| Compound | Space group | Case | Functional | Vacuum work function [eV] | observed |
|---|---|---|---|---|---|
| FeCoNi | Imm2 | (010) surface, 3.5 Å film | GGA-PBEsol | 4.76 | - |
| IrSbS | Pmn2_1 | (100) slab, 9.6 Å thick film | PW91 | 5.00 | - |
| W2MoN3 | P-6m2 | (11-20) slab, 7.1 Å thick film | GGA-PBE | 4.25 | - |
| tetragonal WSi2 | I4/mmm | (001) slab, 15.7 Å thick film | SCAN | 4.64 | WSi2 (I4/mmm): work function = 4.7 eV (approximate mid-value of reported values) |